{"compound": "gas-phase OH⁺ formation via e⁻ + Ge(OH)3 → Ge(OH)2 + OH⁺ + 2e⁻", "method": "CCSD(T)//ωB97X-D3(BJ)", "remark": "not checked against measurements", "thermochemical threshold energy at 0 K [eV]": 15.00}
{"compound": "Ge(100)-(2×1), with one OH and one H on each dimer, and every OH on the same side of the row", "system": "band of the Mo-O stretch of O bonded to Ge and Mo (mixed with the Ge-O stretch of O bonded to Ge and Mo; one mode per cell) at the reacting site after the step O-H* + MoO2Cl2 → O-MoO2Cl* + HCl, 1.3 nm² cell", "method": "rev-vdW-DF2", "remark": "not checked against measurements; the product may have lower forms", "infrared intensity (per cell, field normal to the surface) [km/mol]": 62}
{"compound": "amorphous SiO2 with a surface Si-CH3 density of 4.1 nm⁻²", "system": "C atom (in a molecule with no bond to the surface; bonded to 3 C) of intact adsorbed benzaldehyde, at a coverage of 0.69/nm²", "method": "HSE06 ΔSCF on r2SCAN+rVV10 geometries", "remark": "not checked against measurements; one small patch, and a learned potential made the glass; at best metastable, as a reacted form is lower", "core-level C 1s binding-energy shift (relative to C bonded to 3 C in gaseous benzaldehyde) [eV]": -1.09}
{"compound": "the reaction TaI3* → TaI2* + I* on N-terminated ε-TaN(10-11)", "method": "RPBE//rev-vdW-DF2", "activation barrier from the adsorbed reactant [eV]": 0.04}
{"compound": "Li2PdGa", "space_group": "F-43m", "method": "TASK", "remark": "not checked against measurements", "Fermi surface area summed over both spins [Å⁻²]": 36.8, "mean Fermi velocity [×10⁵ m/s]": 10.5, "density of states at the Fermi level [states/(eV atom)]": 0.318}
{"compound": "Zn-Si co-doped wurtzite AlN with 16.7% Zn and 16.7% Si on the cation sites", "system": "(0001) film, -3% epitaxial strain, one Al32Zn8Si8N48 SQS supercell", "method": "r2SCAN+rVV10", "mean Born effective charge of Al (perpendicular to c) [e]": 2.58, "mean Born effective charge of Al (along c) [e]": 2.71, "mean Born effective charge of Zn (perpendicular to c) [e]": 1.69, "mean Born effective charge of Zn (along c) [e]": 1.89, "mean Born effective charge of Si (perpendicular to c) [e]": 3.12, "mean Born effective charge of Si (along c) [e]": 3.24}
{"compound": "gas-phase reaction Al(CH2CHCH2)I2 → AlHI2 + CH2CCH2", "method": "ωB97M-V//PBE0-D3(BJ)", "remark": "this method missed its lab check on main-group barriers", "activation enthalpy at 298 K (one step) [kJ/mol]": 183.8}
{"compound": "dissociation of an isolated ScCl3(C2H4) molecule into ScCl2(C2H4) and Cl⁻ upon capture of a free electron", "method": "CCSD(T)//ωB97X-D3(BJ)", "remark": "not checked against measurements", "thermochemical threshold energy at 0 K [eV]": 1.17}
{"compound": "surface-hydroxylated α-Al2O3(0001) with bridge-bonded OH at an areal density of 15.3 nm⁻²", "system": "band of the bend of OH bonded to two Al (mixed with the bend of CH bonded to two C and Hf; the 2nd highest in wavenumber of 4 such; 2 modes per cell) at the reacting site after the step O-H* + Hf(MeCp)2Me(OMe) → O-Hf(MeCp)2(OMe)* + CH4, computational cell 1.4 nm² in area", "method": "rev-vdW-DF2", "remark": "not checked against measurements; the product may have lower forms", "infrared intensity (per cell, field normal to the surface) [km/mol]": 57}
{"compound": "hydrolysis of the Zr–N bond by liquid water in the Zr(OH)3-NH2 cluster model of an oxidized zirconium nitride surface", "system": "3 extra explicit H2O, pure water, hydrolysis reaction", "method": "LC-ωPBE-D3(BJ)/SMD//B3LYP-D4", "remark": "this method missed its lab check; includes the metal's uptake of water; the metal may hold too few waters", "Gibbs energy of the reactant complex relative to the separated reactants (25 °C) [kJ/mol]": -102.8, "Gibbs energy of the transition state relative to the separated reactants (Zr-N breaks, 25 °C) [kJ/mol]": -54.2, "Gibbs energy of the product complex relative to the separated reactants (25 °C) [kJ/mol]": -79.7}
{"compound": "amorphous indium zinc oxide (In:Zn = 1:3) with self-trapped holes forming a peroxide defect of charge +2", "system": "in the few-Å vicinity of a VBM O atom, initially threefold coordinated (Zn 1.93 Å, Zn 2.03 Å, In 2.09 Å)", "method": "HISS", "remark": "a learned potential made the glass; not checked against measurements, and a related check on crystals missed; a single hole may be bound too weakly; one site in one model", "effective correlation energy U [eV]": -0.61}
{"compound": "gaseous Al(C2H5)3", "system": "10 Pa partial pressure, N2 buffer gas at 100 Pa", "method": "CCSD(T)//PBE0-D3(BJ)", "remark": "not checked against measurements", "log10 of the equilibrium fraction of formula units that are monomers (100 °C)": 0.0, "log10 of the equilibrium fraction of formula units that are monomers (200 °C)": 0.0, "log10 of the equilibrium fraction of formula units that are monomers (300 °C)": 0.0, "log10 of the equilibrium fraction of formula units that are monomers (400 °C)": 0.0}
{"compound": "amorphous TiO2 with 4.1 OH per 100 Å² of surface", "system": "reaction O-H* + MoCp2H2 → O-MoH(C5H5)2* + H2 (MoCp2H2 = bis(cyclopentadienyl)dihydridomolybdenum), surface cell area 1.46 nm², p = 10 Pa", "method": "transition-state theory on r2SCAN+rVV10", "remark": "not checked against measurements; one patch of a glass that a learned potential made", "log10 of the prefactor of desorption of the gaseous product in s⁻¹ (250 °C)": 12.3, "log10 of the rate constant of desorption of the gaseous product in s⁻¹ (250 °C)": 12.7}
{"compound": "interstitial O in amorphous InGaZnO4 of low density (4.75 g/cm³)", "system": "at a site where it rests at charge 0 as a peroxide ion, with O bonded to Zn at 1.92 Å, In at 2.20 Å, and O bonded to In at 2.14 Å, In at 2.31 Å, Fermi level at the conduction band minimum, against ½O2", "method": "r2SCAN meta-GGA", "remark": "a learned potential made the glass; not checked against measurements, and a related check on crystals missed; a single hole may be bound too weakly; one site in one model; includes a lasting rearrangement of the glass", "formation energy (charge -1) [eV]": 0.24}
{"compound": "the gas-phase reaction InCl2(OH) → InCl2 + OH", "method": "a collision-limit estimate on CCSD(T)//PBE0-D3(BJ)", "remark": "not checked against measurements", "log10 of an upper bound on the high-pressure rate constant in s⁻¹ (200 °C)": -20.3, "log10 of an upper bound on the high-pressure rate constant in s⁻¹ (300 °C)": -13.7, "log10 of an upper bound on the high-pressure rate constant in s⁻¹ (400 °C)": -9.1}
{"compound": "Si0.5Ge0.5(100)-(2×1), with one H on each dimer atom", "system": "etch step (*Ge)Ge(OH)3 + H2O(g) + H2O(g) → *GeH + Ge(OH)4(g) + H2O(g) (H2O breaking the last Ge-Ge back bond, with a second H2O as the proton's relay; once the site has reacted with 2 H2O), periodic surface cell, 1.22 nm² in area", "method": "r2SCAN+rVV10", "remark": "not checked against measurements; one random arrangement of the alloy", "co-adsorption energy of both molecules before reaction (negative if bound) [eV]": -1.01, "reaction energy (from the separated reactants to the separated products) [eV]": 0.24, "reaction energy (from the separated reactants to the adsorbed products, before desorption) [eV]": -0.70, "desorption energy of both gaseous products [eV]": 0.94}
{"compound": "Al(hfac)(CH3)2 adsorbed on Ru(0001)", "system": "hfac: hexafluoroacetylacetonate", "method": "rev-vdW-DF2", "remark": "some starts fell apart, so it may be short-lived", "shortest bond from adsorbate C to surface Ru [Å]": 2.15, "shortest bond from adsorbate H to surface Ru [Å]": 1.99, "shortest bond from adsorbate O to surface Ru [Å]": 2.13, "longest Al-C bond length within the adsorbate [Å]": 2.02, "C-H bond length within the adsorbate [Å]": 1.14, "longest Al-O bond length within the adsorbate [Å]": 1.85}
{"compound": "NbSi2", "space_group": "P6222", "system": "free-standing 0.45 nm diameter [10-10] nanowire, 9 atoms per repeat, as Nb3Si6, 300 K, current along the wire", "method": "PBEsol + non-self-consistent spin-orbit coupling on rescaled r2SCAN geometries", "remark": "not checked against measurements; partly reconstructed from the ideal cut; very sensitive to the Fermi level", "ballistic conductance [G₀]": 1.49, "ballistic conductance per cross-sectional area [×10¹⁵ S/m²]": 0.735, "ratio to the bulk's ballistic conductance per area": 2.11, "ratio to the bulk's conductivity (at the same constant relaxation time)": 3.20}
{"compound": "SiMe3(NEt2) adsorbed on bare Cu(111)", "system": "molecular adsorbate, areal density 1.14 nm⁻²", "method": "r2SCAN+rVV10", "remark": "this method missed its lab check", "adsorption energy (negative if bound) [eV]": -0.90}
{"compound": "Y in place of Hf at the 180° domain wall on (010) in polar orthorhombic (Pca21) HfO2", "system": "with the tetragonal pattern reversed and the polar layers in register, which is locally Pbca, at +1% biaxial strain across the polar axis, charge -1, defect at (0, 0, 0) of the non-polar parent's cell, one defect per 53 Å² of wall", "method": "PBEsol on r2SCAN+rVV10 geometries", "remark": "not checked against measurements; uncorrected for its images' field, which can attract the wall", "binding energy to the wall (positive if they attract) [eV]": 0.046, "size of its energy difference between the two domains [eV]": 0.000}
{"compound": "Ge–H cleavage of GeH(GeH3)F-H by OH⁻ (germanium cluster model, aqueous)", "system": "with 3 extra explicit water molecules and 1 M etchant, via an associative route", "method": "r2SCAN-D4/SMD//B3LYP-D4", "remark": "this method missed its lab check; no saddle was found, so a constrained structure stands in for it; in ωB97M-V/SMD it lies below a neighboring minimum, so is no barrier from that side", "Gibbs energy of the first transition state relative to the separated reactants (Ge-O forms, 25 °C) [kJ/mol]": 28.4}
{"compound": "Si–N bond cleavage in the silicon nitride cluster model Si(NH2)2F-NHSiH3 by HF with H3PO4 in aqueous solution", "system": "1 M pre-complexed etchant, +3 explicit H2O, associative route", "method": "ωB97M-V/SMD//B3LYP-D4", "remark": "this method missed its lab check", "Gibbs energy of the reactant complex relative to the separated reactants (25 °C) [kJ/mol]": 4.5, "Gibbs energy of the first transition state relative to the separated reactants (Si-F forms, 25 °C) [kJ/mol]": 18.0, "Gibbs energy of the first intermediate relative to the separated reactants (adduct, 25 °C) [kJ/mol]": -54.7, "Gibbs energy of the second intermediate relative to the separated reactants (adduct, 25 °C) [kJ/mol]": -69.4, "Gibbs energy of the third transition state relative to the separated reactants (Si-O forms, 25 °C) [kJ/mol]": -48.7, "Gibbs energy of the third intermediate relative to the separated reactants (adduct, 25 °C) [kJ/mol]": -82.6}
{"compound": "sulfur substituted for silicon at the (103)[010] symmetrical tilt grain boundary in C11b-structured WSi2", "system": "area per solute atom of 1.00 nm²", "method": "RPBE", "remark": "not checked against measurements", "segregation energy from a substitutional site in bulk WSi2 (negative if bound) (most stable site) [eV]": -0.83}
{"compound": "reaction Al(C2H5)2(Cp)* → Al(C2H5)(Cp)* + C2H5* on Al/Co-terminated CoAl(110)", "method": "rev-vdW-DF2", "remark": "this method puts whole depositions too far uphill", "reaction energy (each species adsorbed separately) [eV]": -0.33}